DFT results

| Crystal | Space group | System | Method | Result |
|---|---|---|---|---|
| ScNi$_3$Zn$_9$ intermetallic | C2/m | (11$\bar{1}$)-oriented surface, slab: large | RPBE | adsorption energy of Cl by RPBE -1.94 eV; adsorption energy of OH by RPBE -1.31 eV; adsorption energy of Cl less that of OH by RPBE -0.626 eV |
| Na$_2$TiTeO$_6$ | R3 | - | r²SCAN | magnetic moment 0.00 μB/atom |
| Li8LaMg48Sc7O64 | I4/mmm | - | r²SCAN | density 3.68 g/cm³; energy above competing phases 42 meV/atom; cohesive energy 5.41 eV/atom |
| calcium zinc selenide (CaZnSe$_2$) | Pmn2$_1$ | - | r²SCAN+rVV10 | shear modulus 29 GPa; Young's modulus 72 GPa |
| Sr2NbN3 | C2/c | - | r²SCAN | formation energy -1.30 eV/atom |
| calcium titanium nitride (Ca$_4$TiN$_4$) | P$\bar{1}$ | - | r²SCAN | bulk modulus 97 GPa |
| chalcopyrite silver indium sulfide | - | (101)-oriented surface | r²SCAN+rVV10 | semilocal electron affinity 5.01 eV; semilocal ionisation energy 5.88 eV |
| ScHf$_{36}$Si$_{17}$C$_{18}$ | P$\bar{6}$m2 | - | r²SCAN | shear modulus 113 GPa; Young's modulus 276 GPa |
| Sr$_7$Mn$_4$GeSb$_4$O$_{24}$ | P1 | - | r²SCAN | largest atomic moment 3.25 μB; magnetisation 0.37 T; lead of parallel spins over the best other order 7 meV per magnetic atom |
| FeIr$_5$ intermetallic | Cmmm | - | r²SCAN | formation energy -0.06 eV/atom |
| Cu$_2$CdGeTe$_3$Se | Cm | - | r²SCAN+rVV10 | shear modulus 23 GPa; Young's modulus 61 GPa |
| La$_3$Mg$_2$Pd$_3$In intermetallic | Ama2 | - | r²SCAN | density 6.88 g/cm³; cohesive energy 4.07 eV/atom; states at Fermi level 0.532 per eV per atom |